Simulation summary

Ga$_2$Co$_3$Mn(010) surface in No. 65, 5.9 Å film by DFT (r2SCAN) (remark: doubtful) => work function φ 4.76 eV
TaNi6Ga in P4/mmm, neutral Ni-on-Ga antisite, 32-atom cell by DFT (r2SCAN) => mean density of states in a window of roughly ±0.4 eV centred on E$_F$ 0.558 states/eV per atom, spin polarization near the Fermi level -18.99 %, total spin magnetic moment of the cell 1.948 μB, largest local magnetic moment (spin contribution) 1.060 μB
VSi2 in Fddd by DFT-PBEsol (remark: doubtful: the cell's symmetry or starting geometry may have kept it from a lower structure) => mean density of states in a window of roughly ±0.4 eV centred on E$_F$ 0.515 states/eV per atom
Zr$_6$Hf$_3$N(010) surface in No. 36, 8.4 Å film by DFT (r2SCAN) => work function φ 3.47 eV
Ba2Sc2Sb2P in I4/mmm, (100) surface, 12.3 Å film by TASK => work function φ 2.13 eV
Cs3F2Cl in P-3m1 by PBEsol+D3(BJ) (remark: doubtful: it includes the strain energy of another functional's geometry) => formation energy per atom -2.71 eV/atom
Cu$_5$Au$_6$Ni(001) surface in No. 71, 17.9 Å film by HSE03 => work function φ 4.80 eV
SnZnNb$_{14}$ in No. 123, Ta atom occupying a Nb lattice site (site 1 of 5), 1 in 28 by DFT-PBEsol => substitutional energy 0.10 eV
Ga3Al5P4As4 in P1, Sn substituting for Ga (site 3 of 3), 1 in 6 by DFT-PBEsol (remark: doubtful) => substitutional energy 1.41 eV
Sc$_4$BBr$_3$Cl$_2$ in No. 12 by MACE-MPA-0 (machine-learned potential) => volume per atom 23.0 Å3/atom
ZrTiSn2Se8 in P3m1, Pb substituting for Sn (site 2 of 2), 1 in 6 by r²SCAN+rVV10 => substitutional energy 1.10 eV
Ti2Se in C2/m by hybrid DFT (HSE06) => calculated band gap 0.00 eV
Ni9GeSb2 in P4/mmm, Pt substituting for Ni (site 4 of 4), 5.56% Pt by DFT (r2SCAN) => unit-cell parameter a 3.676 Å, lattice parameter c 10.94 Å, average distance from the impurity site to the 12 nearest atoms 2.632 Å, lattice volume change on a per-atom basis 2.150 %
ordered Sn$_{0.375}$Ge$_{0.625}$Se$_{0.25}$Te$_{0.75}$ in No. 8, neutral vacant Sn site (site 3 of 3), 48-atom cell, from the pure elements by N12 (remark: doubtful: it includes the strain energy of another functional's geometry) => formation enthalpy 0.84 eV
Ag2PdSnF8 in P-1 by hybrid DFT (HSE06) => calculated band gap 2.86 eV
La6Al7 in R-3m, (10-11) surface, 5.0 Å film by DFT-PBEsol => E$_{surf}$ 1.07 J m⁻²
Al$_7$Mg$_2$Ca$_3$ in No. 12, Hg atom occupying an Al lattice site (6-fold site), 1 in 21 by OFR2 => mean density of states in a window of roughly ±0.4 eV centred on E$_F$ 0.416 states/eV per atom
ZnZr$_2$N in No. 194 by DFT (r2SCAN) => mean density of states in a window of roughly ±0.4 eV centred on E$_F$ 0.454 states/eV per atom
InZn$_2$PN$_4$ in No. 31, Zr atom occupying an In lattice site, 1 in 4 by DFT (r2SCAN) (remark: doubtful: the moment doesn't fit the electron count, so bands are partly filled on this k-mesh) => total spin magnetic moment of the cell 0.690 μB, largest local magnetic moment (spin contribution) 0.287 μB
Ti$_{15}$Te$_{10}$Br$_2$ in No. 2, far pair by DFT (r2SCAN) => mean density of states in a window of roughly ±0.4 eV centred on E$_F$ 0.754 states/eV per atom, pair association energy (negative favors association) -0.006 eV
PtTe$_2$ in No. 186, nanosheet, 1 layer by r²SCAN+rVV10 => electron affinity 4.13 eV
β-PtO$_2$(100) surface, 13.4 Å film by hybrid DFT (HSE06) => calculated smallest direct gap 0.151 eV
Nb$_{11}$Hf(010) surface in No. 65, 13.9 Å film by AM05 => work function φ 4.07 eV
AuTi$_2$(001) surface in No. 139, 11.1 Å film by hybrid DFT (HSE06) => work function φ 4.27 eV
ordered Cs$_2$S$_{0.5}$Te$_{0.25}$Se$_{0.25}$ in No. 12 by DFT (r2SCAN) => θ$_D$^el 103.6 K
BiInS$_2$(010) surface in No. 12, 3.7 Å film by hybrid DFT (HSE06) => calculated smallest direct gap 1.197 eV
NiCo$_5$Mn$_6$(001) surface in No. 71, 6.0 Å film by HISS => mean density of states in a window of roughly ±0.2 eV centred on E$_F$ 0.189 states/eV per atom, largest local magnetic moment (spin contribution) 4.047 μB
Zn7S5Te2 in Cm, neutral S interstitial, 28-atom cell, from the pure elements by r²SCAN-L (remark: doubtful: it includes the strain energy of another functional's geometry) => formation enthalpy 1.80 eV
ScRbCs$_2$F$_6$ in No. 225 by hybrid DFT (HSE06) => formation energy per atom -3.44 eV/atom
HfO$_2$(100) surface in No. 31, 5.1 Å film by PET-OMAD-S+D3(BJ) (machine-learned potential) => E$_{surf}$ 2.44 J m⁻²
AgSbSeS$_2$ in No. 8 by DFT-PBEsol => calculated band gap 0.00 eV
Zn$_7$CuSr$_2$ in No. 21, Ni atom occupying a Zn lattice site (site 4 of 5), 1 in 21 by DFT (r2SCAN) => unit-cell parameter a 6.194 Å, lattice parameter b 6.210 Å, lattice parameter c 10.16 Å, average distance from the impurity site to the 5 nearest atoms 2.446 Å, lattice volume change on a per-atom basis -1.029 %